DFT results

Formula, Space group, Case, Method, Result, experiment
ZnO, "Fm-3m, No. 225", on the lattice of NiO, DFT (LDA), VRH Poisson's ratio 0.365; longitudinal wave velocity of the polycrystalline aggregate 7.840 km s⁻¹; aggregate shear-wave velocity VS 3.611 km s⁻¹; θD from the mean sound velocity 598.3 K, "unstrained ZnO (P63mc): Poisson's ratio = 0.34, longitudinal speed of sound = 6.33 km/s; unstrained ZnO (wurtzite, P63mc): Debye temperature = 400 K (300 K); unstrained ZnO (zincite, P63mc): transverse speed of sound = 2.95 km/s"
Al2BiAs, "P-4m2, No. 115", -, SevenNet-l3i5 (machine-learned potential), Voigt–Reuss–Hill shear modulus 15.27 GPa; isotropic Young's modulus in the Voigt–Reuss–Hill (VRH) scheme 41.20 GPa; stiffness matrix element C11 63.16 GPa; stiffness matrix element C12 30.06 GPa; stiffness matrix element C13 38.62 GPa; stiffness matrix element C33 72.25 GPa, -